Simulation summary

Compound  Case  Functional  Average bond length lav of Zr [angstrom]
ZrO₂ in space group Pca2₁ (No. 29)  (101) film at +3% biaxial strain  r²SCAN+rVV10  2.156